DFT results

orthorhombic In3Ga5P5As3 in Pmm2, No. 25, neutral point defect V_As (next to 2 Ga and 2 In), 32-atom supercell | r2SCAN | computed electronic gap between occupied and empty levels: 0.000 eV